Formula & Space group & Method & Computed band-gap energy [eV] \\
\hline
BiCsO₂ & C2/c, #15 & DD-RSH-CAM with spin-orbit coupling & 4.59 \\
Cs2CuNbSe4 & Fddd & HSE06 & 2.54 \\
In3VO7 & P21/c & r2SCAN+U & 2.16 \\
YSb₃Se₆ & P2₁/m, #11 & DD-RSH-CAM with spin-orbit coupling & 0.97 \\
AuSc7In8F48 & R-3 & HSE06 & 3.13 \\
Sn₁₅TiTe₁₆ & Im3̄m, #229 & HSE06 & 0.00 \\
alpha-GaGeTe & - & HSE06 & 0.00 \\
Al₁₀Ge₂O₁₉ & P1, #1 & DD-r2SCANH with spin-orbit coupling & 6.56 \\
Pt₁₆Y₁₅CaP₁₆ & Fmm2, #42 & r2SCAN & 0.00 \\
Zn₄SeS₃ & R3m, #160 & DD-r2SCANH with spin-orbit coupling & 3.17 \\
MgPb₁₅O₁₆ & Cm, #8 & HSE06+D3 & 3.00 \\
Be2Ge2AsP3 & C2 & HSE06 & 1.48 \\
CrCd₈Hg₃Te₁₂ & P1, #1 & HSE06 & 0.96 \\
WNb₂Ba₄O₁₂ & R3m, #160 & r2SCAN & 3.21 \\
CaSnB₂O₆ & R3̄, #148 & HSE06 & 5.96 \\
Sn₇Be₈NbAs₁₆ & I4̄, #82 & r2SCANh & 0.70 \\